Calculations on a neutral missing tellurium atom in tetragonal Y5SnTe4 [No. 87] (supercell of 30 atoms) with r2SCAN meta-GGA yield a mean outward relaxation of the nearest neighbours around the defect of -0.090 angstrom and a maximum displacement of a host atom from its unrelaxed position of 0.119 angstrom.

With r2SCAN meta-GGA, we obtain for a neutral aluminum antisite on the nickel site in tetragonal Ni2ZnAl2 [No. 127] (supercell of 30 atoms) a mean outward relaxation of the nearest neighbours around the defect of 0.046 angstrom and a maximum displacement of a host atom from its unrelaxed position of 0.365 angstrom.

Calculations on a neutral missing palladium atom in trigonal MnPd2O6 [No. 162] (supercell of 27 atoms) with r2SCAN+rVV10 yield a mean outward relaxation of the nearest neighbours around the defect of 0.180 angstrom and a maximum displacement of a host atom from its unrelaxed position of 0.197 angstrom.

Calculations on a neutral Mn vacancy (12-fold site) in TiMn12 [C2/m] (26-atom cell) with DFT (PBEsol) yield a mean outward relaxation of the nearest neighbours around the defect of -0.040 angstrom and a maximum displacement of a host atom from its unrelaxed position of 0.135 angstrom.

With HSE06 hybrid DFT, we obtain for a neutral O vacancy (site 1 of 4) in Sn2GeSiO8 [Imm2] (36-atom cell) a mean outward relaxation of the nearest neighbours around the defect of -0.026 angstrom and a maximum displacement of a host atom from its unrelaxed position of 0.254 angstrom.

With r2SCAN meta-GGA, we obtain for a neutral missing gold atom in orthorhombic Li7AuN2 [No. 65] (supercell of 40 atoms) a mean outward relaxation of the nearest neighbours around the defect of 0.075 angstrom and a maximum displacement of a host atom from its unrelaxed position of 0.087 angstrom.

With r2SCAN meta-GGA, we obtain for a neutral Sr vacancy in SrPdP [P-6m2] (24-atom cell) a mean outward relaxation of the nearest neighbours around the defect of 0.001 angstrom and a maximum displacement of a host atom from its unrelaxed position of 0.070 angstrom.

With r2SCAN meta-GGA, we obtain for a neutral missing scandium atom (site 2 of 4) in orthorhombic Sc7AlN8 [No. 47] (supercell of 32 atoms) a mean outward relaxation of the nearest neighbours around the defect of 0.148 angstrom and a maximum displacement of a host atom from its unrelaxed position of 0.168 angstrom.